Sc4Zn3In (R-3m) by DFT-r2SCAN => density 5.23 g/cc, energy above the convex hull of competing phases 10 meV per atom, crystal binding energy relative to isolated atoms 3.30 eV/atom, N(E_F) 0.80 per eV per atom
rhombohedral Sc2O3 (#167) by derived from AMSET without the carriers' screening of phonons (r2SCAN's bands fitted to HSE06's, with spin-orbit coupling), and from the phonons' Boltzmann equation (r2SCAN) => p-type zT_max at 600 K with κ_lat extrapolated from 300 K 0.0416
triclinic AgCu2(O2)(SO4)2 (#2) by r2SCAN+U (remark: the magnetic order is undecided) => net spin moment 0.2 μB per atom
tetragonal Ba4ZrTi3O12 (#107) by DFT-HSE06 => density 6.12 g/cc, energy above the convex hull of competing phases 7 meV per atom
trigonal AlGeSe3 (#162) by r2SCAN+D4 => formation enthalpy -0.6 eV/atom
tetragonal BaSr3Bi2O (#107), temperature: 600, bands: hse06, carriers: electrons, doping: 19 by r2SCAN's bands fitted to HSE06's (with spin-orbit coupling) => E_g of the adopted band structure in HSE06 with spin-orbit interaction 0.68 eV
tetragonal La4TaN5 (#79) by r2SCAN, from the Fermi surface => mean plasma energy ħω_p 3.33 eV
hexagonal Pd3Pb2Sb (#194), spin-orbit: if heavy by the bands' velocities (r2SCAN, with PBEsol's spin-orbit correction) => unscreened plasma frequency (r2SCAN, spin-orbit corrected where applicable) 5.35 eV
La2Sn3Bi3 (Pmmm) by r2SCAN+rVV10 => net spin moment 0.0 μB per atom
monoclinic LiLa3Ti4O12 (#8), (001) facet by r2SCAN+rVV10 => E_surf 1.3 J/m²
orthorhombic SrTb2Se4 (#62) by DFT-r2SCAN => r2SCAN Boltzmann-transport lattice thermal conductivity κ_l along the best-conducting direction at 300 K 2.43 W/m-K
trigonal Ca2CdO3 (#164) by DFT-r2SCAN => density 4.95 g/cc, energy above the convex hull of competing phases 4 meV per atom, crystal binding energy relative to isolated atoms 4.86 eV/atom